Simulation summary

| Crystal | Space group | Case | Functional | Volume [Å³ per atom] |
|---|---|---|---|---|
| Ge₃PbTe₄ | R3m, no. 160 | at 3 GPa | PBEsol | 27 |
| Br₅Cs₂OTa | I4mm, no. 107 | at 6 GPa | HSE06 | 27 |